Simulation summary

- orthorhombic K₂Sn₂BiAs in Pmn2₁: r²SCAN net magnetization 0.0 Bohr magnetons per atom
- RbTaPdAs2 in I-4m2: r2SCAN+rVV10 net magnetization 0.0 Bohr magnetons per atom
- monoclinic BeGaF₅ in C2/c: r2SCAN+rVV10 net magnetization 0.0 Bohr magnetons per atom
- tetragonal CeThO₄ in P4/mmm: r2SCAN+D4 net magnetization 0.0 Bohr magnetons per atom
- ThAl2C2 in P63/mmc: vdW-DF3-opt2 net magnetization 0.0 Bohr magnetons per atom
- rhombohedral lanthanum ferrite: r2SCAN+U net magnetization 0.0 Bohr magnetons per atom; vs experimental value: LaFeO3 (orthorhombic perovskite, Pnma): saturation moment per atom = 0.0088 μB (single crystal, in a saturating field, weak ferromagnetic moment of canted antiferromagnet)
- Ti2Ni4P3 in Amm2: GGA-PBEsol net magnetization 0.0 Bohr magnetons per atom
- cubic Fe₃AlH in Pm3̄m: r²SCAN net magnetization 1.5 Bohr magnetons per atom
- trigonal RbNa₂Au₃Bi₂ in P3̄m1: r2SCAN+rVV10 net magnetization 0.0 Bohr magnetons per atom
- hexagonal BaSn₃ in P6₃/mmc: r²SCAN net magnetization 0.0 Bohr magnetons per atom
- orthorhombic NaCaSb in Pnma: HSE06+D3 net magnetization 0.0 Bohr magnetons per atom
- orthorhombic CaMg₂Pd in Cmcm: r²SCAN net magnetization 0.0 Bohr magnetons per atom